DFT results

Task: estimate the GGA-PBEsol result for neutral oxygen in an interstitial position (O_i) in Fe3MnB4 in Pmm2, no. 25 (32-atom host supercell, chemical potentials taken from the elemental phases).
Answer: formation energy 3.45 eV

Task: estimate the WC result for a tin-for-tantalum substitution (Sn_Ta) in TaLiO3 in Cmcm, no. 63 (sublattice concentration 1/6) (remark: doubtful: it includes the strain energy of another functional's geometry).
Answer: substitution energy 6.93 eV

Q: What does HSE give for a scandium-for-zirconium substitution (Sc_Zr) in WTiZr3Si3 in P-6c2, no. 188 (sublattice concentration 1/12)?
A: The substitution energy is -0.03 eV.

Q: What does r²SCAN give for ordered InTe0.25S0.75 in Fmm2, no. 42?
A: The volume is 28.1 Å³ per atom.

Task: estimate the HSE result for an antimony-for-tin substitution (Sb_Sn) (site 2 of 2) in Sn4CaSe5 in Immm, no. 71 (sublattice concentration 1/12) (remark: doubtful: the k-points may have missed a band edge, or a crossing of bands).
Answer: calculated widest gap near the Fermi level 0.406 eV

Task: estimate the TM result for a neutral indium-on-iridium antisite defect (In_Ir) in In3RhIr2Mg3 in P-62m, no. 189 (periodic cell with 27 atoms).
Answer: density of states within about 0.4 eV of the Fermi level 0.456 states/eV per atom

Q: What does PET-OMat-S+D3(BJ) (machine-learned potential) give for rhombohedral ErOF?
A: The volume is 12.7 Å³ per atom.

Q: What does HSE give for the (110) surface plane of Ru5Nb2Ti3 in P2/m, no. 10 (slab thickness = 11.2 Å)?
A: The calculated band gap is 0.00 eV.

Task: estimate the rev-vdW-DF2 result for a tungsten-for-titanium substitution (W_Ti) in TiZrGe in I4/mmm, no. 139 (sublattice concentration 1/10) (remark: doubtful: it includes the strain energy of another functional's geometry).
Answer: substitution energy 0.48 eV

Q: What does PET-OMat-S (machine-learned potential) give for a titanium-for-scandium substitution (Ti_Sc) (next to 4 Ni, 1 Pd and 3 Zn) in ZnNi2PdSc4 in R-3m, no. 166 (sublattice concentration 1/16)?
A: The substitution energy is 0.41 eV.

Q: What does rVV10 give for SnPdSe3 in P21/m, no. 11?
A: The lowest optical phonon at the zone centre (negative if imaginary) is 44.55 cm⁻¹.

Q: What does r²SCAN give for the (010) surface plane of Sn3Au3Ca in P21/m, no. 11 (slab thickness = 7.0 Å)?
A: The work function is 4.14 eV.

Task: estimate the SevenNet-l3i5 (machine-learned potential) result for Si substituting for S in zinc-blende CdS in F-43m (1 in 16).
Answer: substitution energy 3.20 eV

Task: estimate the GGA-PBEsol result for the (010) surface plane of Ga3PAs2 in Cc, no. 9 (slab thickness = 17.8 Å).
Answer: electron affinity 4.21 eV

Task: estimate the HSE result for ordered CoGa0.2Al0.8 in P4/mmm, no. 123.
Answer: calculated band gap 0.00 eV

Q: What does HISS+SOC give for the (010) surface plane of Sr3As2 in Immm, no. 71 (slab thickness = 11.9 Å)?
A: The calculated smallest direct gap is 0.889 eV.

Task: estimate the HSE result for a fluorine-for-chlorine substitution (F_Cl) in YK3Cl6 in R-3, no. 148 (sublattice concentration 1/18).
Answer: calculated widest gap near the Fermi level 6.569 eV and calculated gap between filled and empty levels 6.569 eV

Q: What does HSE give for ordered Mg0.25Zn0.75S0.5Te0.5 in Pm, no. 6?
A: The calculated widest gap near the Fermi level is 1.661 eV and the calculated gap between filled and empty levels is 1.661 eV.

Q: What does PET-OMat-S (machine-learned potential) give for a nitrogen-for-phosphorus substitution (N_P) (site 2 of 3) in Al7P3AsSb3 in R3m, no. 160 (sublattice concentration 1/9)?
A: The substitution energy is 0.73 eV.

Task: estimate the HSE result for the (11-20) surface plane of Zr4CN3 in P-3m1, no. 164 (slab thickness = 6.4 Å) (remark: doubtful: it includes the strain energy of another functional's geometry).
Answer: surface energy 2.69 J/m²

Task: estimate the HSE06+D3 result for an ultrathin sheet of AlInS3 in C2/m, no. 12 (number of layers: 1).
Answer: cleavage energy 0.20 J/m²

Task: estimate the r²SCAN+D3(BJ) result for an ultrathin sheet of BSe in Fmm2, no. 42 (2L).
Answer: electron affinity 2.98 eV

Q: What does GGA-PBEsol give for SnZnY2 in P21/m, no. 11 (remark: without LO-TO splitting)?
A: The highest zone-center phonon is 187 cm⁻¹.

Task: estimate the vdW-DF-cx result for a chromium-for-bismuth substitution (Cr_Bi) in Bi2Si3O9 in P63/m, no. 176 (sublattice concentration 1/4) (remark: doubtful: it includes the strain energy of another functional's geometry).
Answer: substitution energy -0.21 eV

Q: What does r²SCAN+rVV10 give for a neutral native gallium interstitial (Ga_i) in GaMg2Ge in P21/m, no. 11 (periodic cell with 32 atoms)?
A: The density of states within about 0.4 eV of the Fermi level is 0.257 states/eV per atom.

Task: estimate the r²SCAN result for the (11-20) surface plane of WTiN2 in P3m1, no. 156 (slab thickness = 7.6 Å).
Answer: mean distance to the nearest neighbour 1.946 Å, distance between the film's outermost nuclei 6.794 Å and shortest distance between two atoms 1.880 Å

Q: What does HSE give for a sodium-for-platinum substitution (Na_Pt) in Cu3Au-type Cu3Pt (x_Na = 12.5%)?
A: The density of states within about 0.4 eV of the Fermi level is 0.207 states/eV per atom.

Task: estimate the GGA-PBEsol result for the (11-20) surface plane of HgLiKF6 in P312, no. 149 (slab thickness = 5.4 Å).
Answer: surface energy 0.18 J/m²

Q: What does GGA-PBEsol give for a tantalum-for-titanium substitution (Ta_Ti) (next to 2 Au, 6 Ga and 4 Ti) in Ga5AuTi6 in Immm, no. 71 (sublattice concentration 1/18)?
A: The substitution energy is 0.58 eV.

Q: What does r²SCAN give for the (101) surface of SrRh2As2 in I4/mmm (11.4 Å film)?
A: The calculated band gap is 0.00 eV.

Q: What does MACE-MPA-0 (machine-learned potential) give for the (110) surface plane of ordered SnS0.5SeTe0.5 in Imm2, no. 44 (slab thickness = 16.3 Å)?
A: The surface energy is 0.19 J/m².

Q: What does PET-OMAD-S (machine-learned potential) give for In3P2As in C2, no. 5?
A: The volume is 26.3 Å³ per atom.